According to r2SCAN meta-GGA, Hf3Os2Ru [#123] has a phonon-limited resistivity at 300 K along the most conductive direction (r2SCAN) of 4.89 μΩ-cm, a r2SCAN electrical resistivity anisotropy ratio (max/min) of 1.00, a phonon-limited resistivity at 77 K from the Ziman formula (r2SCAN) of 0.69 μΩ-cm, a r2SCAN relative temperature coefficient of the electron-phonon resistivity, d(ln ρ)/dT, at 300 K of 0.366 % per K, an electron mean free time in the Drude model at 300 K of 62.1 fs and a r2SCAN plasma frequency of 4.01 eV.
According to r2SCAN meta-GGA, CaCuNi2Zn2 [#65] has a phonon-limited resistivity at 300 K along the most conductive direction (r2SCAN) of 5.83 μΩ-cm, a r2SCAN electrical resistivity anisotropy ratio (max/min) of 3.53, a phonon-limited resistivity at 77 K from the Ziman formula (r2SCAN) of 1.88 μΩ-cm, a r2SCAN relative temperature coefficient of the electron-phonon resistivity, d(ln ρ)/dT, at 300 K of 0.357 % per K, a r2SCAN Drude scattering time τ at 300 K of 20.0 fs and a r2SCAN plasma frequency of 4.71 eV.